Computed values

compound & symmetry & case & functional & electron effective mass [m_e] \\
\hline
tin monoxide & Pmn2$_1$ & ultrathin sheet, thickness of 3 layers & r²SCAN+rVV10 & 0.37 \\
rhombohedral antimony telluride & - & ultrathin sheet, 1L nanosheet & r²SCAN+D3(BJ) & 0.11 \\